First-principles data

- one NH3 molecule on free-standing graphene with a six-atom hole (one ring): RPBE-D3(0) on r2SCAN+rVV10 geometries (remark: r2SCAN+rVV10 missed its lab check on the few such cases measured; one such state, which may not be the lowest) energy relative to the free gas (dissociated and chemisorbed) -8.12 eV
- one H2S molecule on free-standing nanoporous monolayer h-BN (one six-atom ring removed, 6 rim atoms each terminated by one H): RPBE-D3(0) on r2SCAN+rVV10 geometries (remark: r2SCAN+rVV10 missed its lab check on the few such cases measured; partly strain, at r2SCAN+rVV10's lattice constant) E_TS − E_sheet − E_gas for permeation 1.76 eV, permeation barrier height E(TS) − E(physisorbed) 1.99 eV
- one H2 molecule on free-standing monolayer 1H-WSe2 with two Se vacancies, one in each face and as close as they can be: RPBE-D3(0) on r2SCAN+rVV10 geometries (remark: r2SCAN+rVV10 missed its lab check on the few such cases measured; the gas bonds to the opening on its way, and may stay there; the molecule splits and forms again on the way; the molecule can also react with the sheet; partly strain, at r2SCAN+rVV10's lattice constant) E_TS − E_sheet − E_gas for permeation 1.02 eV, permeation barrier height E(TS) − E(physisorbed) 1.14 eV
- one Kr atom on free-standing monolayer h-BN with a four-atom hole (one N and its three neighbours) whose 6 rim atoms are replaced by O: RPBE-D3(0) on r2SCAN+rVV10 geometries (remark: r2SCAN+rVV10 missed its lab check on the few such cases measured; partly strain, at r2SCAN+rVV10's lattice constant) E_TS − E_sheet − E_gas for permeation 2.30 eV, permeation barrier height E(TS) − E(physisorbed) 2.42 eV
- one Ne atom on free-standing monolayer h-BN with a ten-atom hole (two fused rings) whose 8 rim atoms each carry one H, the relaxed defect's two sides differ, and one is called the upper: rev-vdW-DF2 on r2SCAN+rVV10 geometries (remark: r2SCAN+rVV10 missed its lab check on the few such cases measured; partly strain, at r2SCAN+rVV10's lattice constant) E_TS − E_sheet − E_gas for permeation 0.047 eV, barrier to pass through the sheet from its physisorption well on the upper side 0.087 eV